Simulation summary

Calculations on interstitial C in Al2Lu (Fd-3m) with PBEsol + defect scattering theory (remark: not checked against measurements) yield a residual resistivity in the dilute limit of 23.4 μΩ cm per at.%.
Calculations on substitutional O (O_Si) in the off-centre configuration in lutetium monosilicide (#63) with LAK + defect scattering theory (remark: not checked against measurements; another form has nearly the same energy) yield a residual resistivity in the dilute limit (averaged over directions) of 52.4 μΩ cm per at.%.